First-principles data

According to HSE06 ΔSCF on r2SCAN+rVV10 geometries, a C atom (bonded to 3 H and C) of intact adsorbed EtSH on bare InP(110) surface (θ = 0.68 nm⁻²) (remark: not checked against measurements) has a ΔEB(C 1s) relative to C bonded to 3 H and C in C2H5SH(g) of -0.64 eV.

At the PBEsol ΔSCF on r2SCAN+rVV10 geometries level, a C atom (bonded to H and 2 C; one of 3 alike) of intact adsorbed MgCp2 on (101) face of alpha-cristobalite SiO₂ carrying 4.9 hydroxyls per square nanometre as single silanols (θ = 0.61 nm⁻²) (remark: not checked against measurements; partly dissociated, with a bond stretched by over 18%) shows a C 1s core-level shift with respect to C bound to H, 2 C and Mg in gas-phase magnesocene of -0.81 eV.

At the r2SCAN ΔSCF on r2SCAN+rVV10 geometries level, a C atom (in CH3; bonded to 3 H, and to Si of the surface) of reacted InMe3 (split into C2H6ClIn (with Cl from the slab, with no bond to the surface) and CH3 (on Si)) on chlorine-passivated Si(100)-2×1 surface with a single Cl on every dimer atom (θ = 0.85 nm⁻²) (remark: not checked against measurements; other products may be lower) shows a shift in carbon 1s binding energy from that of carbon bonded to 3 H and In in trimethylindium vapour of 0.07 eV, an initial-state part of the C 1s shift (relative to C bonded to 3 H and In in gaseous InMe3) of 1.72 eV and a final-state (screening) part of the C 1s shift (relative to C bonded to 3 H and In in gaseous InMe3) of -1.65 eV.

According to r2SCAN ΔSCF on r2SCAN+rVV10 geometries, a C atom (in CH3; bonded to 3 H, and to 3 Ru of the surface) of the adsorbed product of the step SiMe3* → SiMe2* + Me* (earlier: SiMe3(NMe2) dissociates at its bond to NMe2) on bare Ru(0001) (coverage 0.99 per nm²) (remark: not checked against measurements; the product may have lower forms) has a C 1s core-level shift vs. C bound to 3 H and Si in gas-phase DMATMS after adding the work function of the adsorbate-free surface of -0.48 eV, an initial-state contribution to ΔEB(C 1s), referred to the vacuum level by adding the adsorbate-free slab's work function, relative to the C site with one Si and 3 H neighbors in (CH3)3SiN(CH3)2(g) of 2.79 eV and a C 1s final-state shift relative to C bonded to 3 H and Si in gas-phase DMATMS (vacuum-referenced by adding the adsorbate-free surface's work function) of -3.27 eV.

According to RPBE ΔSCF on r2SCAN+rVV10 geometries, a C atom (in CH3; bonded to 3 H, and to 3 Mo of the surface) of reacted GaMe3 (split into C2H6Ga (on O) and CH3 (on Mo)) on Mo(110) with half a monolayer of O adsorbed at three-fold hollows in a (2×1) pattern (θ = 0.89 nm⁻²) (remark: not checked against measurements; other products may be lower) has a work-function-corrected C 1s BE shift (adsorbate-free surface Φ added) relative to C coordinated to 3 H and one Ga in trimethylgallium (TMG) vapor of -0.81 eV.

According to HSE06 ΔSCF on r2SCAN+rVV10 geometries, a C atom (in C4H13HfN2; bonded to 3 H and N; one of 4 alike) of the adsorbed product of the step O-Hf(NMe2)3* → O-HfH(NMe2)2* + MeN=CH2 (earlier: Hf(NMe2)4 binds at O-H and loses NMe2 as HNMe2) on hydroxylated m-HfO₂(1̄11) slab with 2.3 singly coordinated and 2.3 bridge-bonded OH groups per nm² of surface (θ = 0.76 nm⁻²) (remark: not checked against measurements; the product may have lower forms) has a core-level shift (CLS) of C 1s referenced to the C atom with 3 H and one N as nearest neighbors in an isolated Hf(NMe2)4 molecule of -0.32 eV.

At the HSE06 ΔSCF level, a C atom (bonded to 1 C at 1.57 Å and 3 Si at 1.94 to 1.95 Å; 1.7 Å from the defect's centre; 3.2 Å into the 4H-SiC from the interface at the C face (000-1) of 4H-SiC) at a Si vacancy (charge +1; spin moment 1 μB; 3.9 Å into the 4H-SiC from the interface at the C face (000-1) of 4H-SiC) in a stack of SiO₂/4H-SiC (polar faces, model 4) (remark: atoms' shifts narrowly missed their lab check; one small model of the interface; the mean of any spin-split line; atoms move off their sites) shows a C 1s XPS chemical shift from the mean binding energy in the defect-free 4H-SiC interior of 1.26 eV.

At the r2SCAN ΔSCF on r2SCAN+rVV10 geometries level, a C atom (in C3H7Cl2Si; bonded to 2 H, C and Si) of reacted Si(nPr)Cl3 (split into C3H7Cl2Si (on Cu) and Cl (on Cu)) on adsorbate-free Cu(111) (θ = 1.14 nm⁻²) (remark: not checked against measurements; other products may be lower) shows a core-level C 1s binding-energy shift (relative to C bonded to 2 H, C and Si in gaseous Si(nPr)Cl3, after adding the adsorbate-free surface's work function) of -1.90 eV, an initial-state part of the C 1s shift (relative to C bonded to 2 H, C and Si in gaseous Si(nPr)Cl3, after adding the adsorbate-free surface's work function) of 0.07 eV and a final-state (screening) part of the C 1s shift (relative to C bonded to 2 H, C and Si in gaseous Si(nPr)Cl3, after adding the adsorbate-free surface's work function) of -1.97 eV.

At the RPBE ΔSCF on r2SCAN+rVV10 geometries level, a C atom (bonded to H and 2 C, and to Ta of the surface; C-C 1.49 Å, C-surface Ta 2.32 Å) of intact adsorbed pyridine on clean cubic TaN(100) in a distorted geometry (θ = 0.65 nm⁻²) (remark: not checked against measurements; the thin slab distorts; the surface is metastable, as it has a lower form; the slab is probably too thin, so it may be 0.4 eV off) shows a core-level C 1s binding-energy shift (relative to C bonded to H and 2 C in gaseous pyridine, 1.39 and 1.39 Å from its heavy neighbours, after adding the adsorbate-free surface's work function) of -3.45 eV.

According to HSE06 ΔSCF on r2SCAN+rVV10 geometries, a C atom (bonded to 3 H and C; one of 2 alike) of intact adsorbed ZnEt2 on clean a-InGaZnO₄ slab (θ = 0.86 nm⁻²) (remark: not checked against measurements; one small patch, and a learned potential made the glass; at best metastable, as a reacted form is lower) has a core-level C 1s binding-energy shift (relative to C bonded to 3 H and C in gaseous ZnEt2) of -0.18 eV.

At the PBEsol ΔSCF on r2SCAN+rVV10 geometries level, a C atom (bonded to O and Co, and to Ir of the surface) of intact adsorbed CoCp(CO)2 on Ir(111) slab with a p(2×2) array of O adatoms in threefold fcc positions (¼ monolayer) (θ = 0.98 nm⁻²) (remark: not checked against measurements; partly dissociated, with a bond stretched by over 18%; at best metastable, as a reacted form is lower; a bond of the surface opens) shows a vacuum-referenced C 1s binding-energy shift ΔEb (adsorbate-free work function φ added) from C attached to O and Co in gaseous (η⁵-C₅H₅)Co(CO)₂ of -1.33 eV.

At the r2SCAN ΔSCF on r2SCAN+rVV10 geometries level, a C atom (in C6H6N; bonded to H and 2 C; one of 5 alike) of the adsorbed product of the step OH* + aniline → NHPh* + H2O on hydroxylated α-Al₂O₃(0001) (15.3 bridging OH/nm²) (θ = 0.73 nm⁻²) (remark: not checked against measurements; the product may have lower forms) shows a core-level C 1s binding-energy shift (relative to C bonded to H and 2 C in gaseous aniline, 1.39 and 1.40 Å from its heavy neighbours) of -1.51 eV, an initial-state part of the C 1s shift (relative to C bonded to H and 2 C in gaseous aniline, 1.39 and 1.40 Å from its heavy neighbours) of -0.53 eV and a final-state (screening) part of the C 1s shift (relative to C bonded to H and 2 C in gaseous aniline, 1.39 and 1.40 Å from its heavy neighbours) of -0.98 eV.

At the RPBE ΔSCF on r2SCAN+rVV10 geometries level, a C atom (bonded to H and 2 C; one of 4 alike) of intact adsorbed RuCp2 on bare C54-TiSi2(001) (coverage 0.64 per nm²) (remark: not checked against measurements; the thin slab distorts; the surface is metastable, as it has a lower form; partly dissociated, with a bond stretched by over 18%; a charge-transfer final state, so the main line may lie higher) shows a C 1s XPS chemical shift vs. C bonded to H, 2 C and Ru in RuCp2 vapor with the work function of the adsorbate-free surface added of -2.23 eV.

At the HSE06 ΔSCF on r2SCAN+rVV10 geometries level, a C atom (in C2H3O2; bonded to 3 H and C) of reacted acetic acid (split into C2H3O2 (on Mg) and H (on O)) on bare MgO(100) surface (θ = 0.71 nm⁻²) (remark: not checked against measurements; other products may be lower) shows a C 1s BE shift (reference: C attached to C and 3 H in AcOH vapor) of -1.74 eV.

According to PBEsol ΔSCF on r2SCAN+rVV10 geometries, a C atom (bonded to H, N and C, and to W of the surface; one of 2 alike) of intact adsorbed pyrrole on adsorbate-free W(110) (θ = 0.88 nm⁻²) (remark: not checked against measurements) has a core-level C 1s binding-energy shift (relative to C bonded to H, N and C in gaseous pyrrole, after adding the adsorbate-free surface's work function) of -0.99 eV.

According to RPBE ΔSCF on r2SCAN+rVV10 geometries, a C atom (bonded to H, O and C, and to Ti of the surface) of intact adsorbed MeCHO on bare TiN(100) surface (θ = 0.86 nm⁻²) (remark: not checked against measurements) has a core-level C 1s binding-energy shift (relative to C bonded to H, O and C in gaseous MeCHO, after adding the adsorbate-free surface's work function) of -6.73 eV.

According to r2SCAN ΔSCF on r2SCAN+rVV10 geometries, a C atom (in C9H9O3Ru; bonded to 2 H, C and Ru; C-C 1.43 Å, C-Ru 2.18 Å) of the adsorbed product of the step Ru(dmbd)(CO)3 → C9H9O3Ru* + H* (Ru(dmbd)(CO)3 dissociates at a C-H bond of one of the diene's methyls; dmbd = 2,3-dimethylbutadiene) on adsorbate-free Pt(111) (θ = 0.94 nm⁻²) (remark: not checked against measurements; the program warned about the relaxation's electronic state; the product may have lower forms; a charge-transfer final state, so the main line may lie higher) has a core-level C 1s binding-energy shift (relative to C bonded to 2 H, C and Ru in gaseous Ru(dmbd)(CO)3, after adding the adsorbate-free surface's work function) of -0.13 eV and a final-state (screening) part of the C 1s shift (relative to C bonded to 2 H, C and Ru in gaseous Ru(dmbd)(CO)3, after adding the adsorbate-free surface's work function) of -2.06 eV.

According to HSE06 ΔSCF on r2SCAN+rVV10 geometries, a C atom (in C2F3O2; bonded to 3 F and C) of the adsorbed product of the step OH* + CF3COOH → O2CCF3* + H2O on hydroxylated w-ZnO(0001) with a bridging OH coverage of 5.6 nm⁻² (θ = 0.92 nm⁻²) (remark: not checked against measurements; the slab has an unscreened polarization field; the product may have lower forms; less sure, as electrons probably drifted into a level that the hole pulls down) has a C 1s BE shift (reference: C attached to C and 3 F in CF₃COOH vapor) of -2.97 eV.

At the r2SCAN ΔSCF on r2SCAN+rVV10 geometries level, a C atom (in C6H18HfN3; bonded to 3 H and N; one of 6 alike) of the adsorbed product of the step Hf(NMe2)4 → Hf(NMe2)3* + NMe2* on clean anatase TiO₂(101) surface (θ = 0.86 nm⁻²) (remark: not checked against measurements; the product may have lower forms) shows a core-level shift (CLS) of C 1s referenced to the C atom with 3 H and one N as nearest neighbors in an isolated Hf(NMe2)4 molecule of -0.26 eV, an initial-state term of ΔEB(C 1s), referenced to C coordinated to 3 H and N in the free Hf(NMe₂)₄ molecule of 1.04 eV and a C 1s BE shift, final-state part (ref. C bonded to 3 H and N in TDMAH gas) of -1.30 eV.

At the PBEsol ΔSCF on r2SCAN+rVV10 geometries level, a C atom (in C2H5; bonded to 3 H and C) of reacted AlEt3 (split into C4H10Al (on Ge) and C2H5 (on Si)) on bare Si0.5Ge0.5(100), with buckled dimers (p(2×2)) (coverage 0.82 per nm²) (remark: not checked against measurements; one random arrangement of the alloy; other products may be lower) shows a carbon 1s core-electron binding energy shift (ΔCEBE) relative to the C site bonded to 3 H and one C in gaseous Al(C2H5)3 of -1.05 eV.

At the PBEsol ΔSCF on r2SCAN+rVV10 geometries level, a C atom (bonded to O, and to 3 Rh of the surface) of intact adsorbed CO on bare Rh(111) (coverage 1.01 per nm²) (remark: not checked against measurements) shows a C 1s BE shift (after adding the work function of the surface without adsorbates, reference: C attached to O in CO vapor) of -5.72 eV.

At the r2SCAN ΔSCF on r2SCAN+rVV10 geometries level, a C atom (in C9H24HfN3; bonded to 3 H and N; C-N 1.46 Å; one of 2 alike) of the adsorbed product of the step N-H* + Hf(NEtMe)4 → N-Hf(NEtMe)3* + HNEtMe on β-Si₃N₄(0001) surface with 6.0 NH₂ and 6.0 NH groups per nm² (θ = 0.67 nm⁻²) (remark: not checked against measurements; the product may have lower forms) shows a carbon 1s core-level shift (CLS) from the C site with 3 H and one N as nearest neighbours in an isolated Hf(NEtMe)4 molecule of -1.58 eV, a ΔBE_initial-state(C 1s) vs. C bonded to 3 H and N in Hf(NEtMe)4(g) of -0.82 eV and a contribution of final-state effects to the C 1s XPS shift relative to carbon bonded to 3 H and N in gaseous tetrakis(ethylmethylamido)hafnium of -0.76 eV.

At the PBEsol ΔSCF on r2SCAN+rVV10 geometries level, a C atom (bonded to H and 2 C, and to Ni of the surface) of intact adsorbed thiophene on clean (010)-oriented NiSi surface (Pnma convention, b shorter than a and c) (θ = 0.89 nm⁻²) (remark: not checked against measurements; the thin slab distorts; the surface is metastable, as it has a lower form) shows a core-level C 1s binding-energy shift (relative to C bonded to H and 2 C in gaseous thiophene, after adding the adsorbate-free surface's work function) of -1.07 eV.

According to RPBE ΔSCF on r2SCAN+rVV10 geometries, a C atom (in C2H5; bonded to 2 H and C, and to Si of the surface) of reacted ZnEt2 (split into C2H5Zn (on Co and Si) and C2H5 (on Si)) on clean CoSi₂(111) surface with Si–Co–Si trilayer termination (θ = 0.91 nm⁻²) (remark: not checked against measurements; other products may be lower) has a core-level C 1s binding-energy shift (relative to C bonded to 2 H, C and Zn in gaseous ZnEt2, after adding the adsorbate-free surface's work function) of -1.02 eV.

At the r2SCAN ΔSCF level, S_Si in 4H-silicon carbide [P6₃mc] (4H polytype, charge -2, on the Si site with 4 C at 1.88 to 1.89 Å, atom: C with 3 Si at 1.84 to 1.91 Å and 1 S at 1.86 Å, 1.9 Å from the defect) (remark: such values missed their lab check) shows a carbon 1s core-electron binding energy minus its value at the same site in the defect-free lattice of -0.46 eV, a C 1s XPS chemical shift vs. the mean of all carbon sites in the defect-free crystal of -0.49 eV, an initial-state C 1s binding-energy shift with respect to the corresponding site in the pristine crystal of -0.08 eV and a screening contribution to the C 1s binding-energy shift with respect to the corresponding site in the pristine crystal of -0.38 eV.